Calculated properties

When the O self-interstitial (O_{i}) in RbK2GdV2O8 [P-3m1] is calculated with DFT (r2SCAN), the E$_{b}$ of one added O atom is -0.85 eV, the volume change on inserting one O atom is 5.4 Å^3 and the O-induced change in net cell magnetic moment (one atom added) is 0.00 μB.
When the point defect O$_\text{i}$ in Rb$_{26}$Si$_{6}$O$_{25}$ [P3] is calculated with DFT (r2SCAN), the E$_{b}$ of one added O atom is 1.04 eV, the volume change on inserting one O atom is -5.2 Å^3 and the O-induced change in net cell magnetic moment (one atom added) is 0.00 μB.
When interstitial O in Cs3NbO4 [P21/m] is calculated with DFT (r2SCAN), the E$_{b}$ of one added O atom is -0.06 eV, the volume change on inserting one O atom is 3.4 Å^3 and the O-induced change in net cell magnetic moment (one atom added) is 0.00 μB.
We ran DFT (r2SCAN) on interstitial O in delafossite LaCuO2 [R-3m] and found that its E$_{b}$ of one added O atom is 0.86 eV, its volume change on inserting one O atom is 1.2 Å^3, its O-induced change in net cell magnetic moment (one atom added) is 2 μB and its abs(ΔV) for one added O atom is 1.2 Å^3.
We ran DFT (r2SCAN) on the point defect O$_\text{i}$ in Nb-Ru compound Nb$_{3}$Ru [Pm-3n] and found that its E$_{b}$ of one added O atom is 2.19 eV, its volume change on inserting one O atom is 7.9 Å^3 and its O-induced change in net cell magnetic moment (one atom added) is 0.00 μB.
When the point defect O$_\text{i}$ in Hf$_{5}$Ge$_{3}$Si [P6$_{3}$/mcm] is calculated with DFT (r2SCAN), the E$_{b}$ of one added O atom is 2.21 eV, the volume change on inserting one O atom is 11.7 Å^3 and the O-induced change in net cell magnetic moment (one atom added) is 0.00 μB.
When the point defect O$_\text{i}$ in rubidium zirconium oxide (Rb$_{2}$ZrO$_{3}$) [Cmcm] is calculated with DFT (r2SCAN), the E$_{b}$ of one added O atom is 0.11 eV, the volume change on inserting one O atom is 8.5 Å^3 and the O-induced change in net cell magnetic moment (one atom added) is 0.00 μB.
When the point defect O$_\text{i}$ in barium palladium silicide (BaPd$_{2}$Si) [Pmmn] is calculated with DFT (r2SCAN), the E$_{b}$ of one added O atom is 3.81 eV, the volume change on inserting one O atom is 6.7 Å^3 and the O-induced change in net cell magnetic moment (one atom added) is 0.00 μB.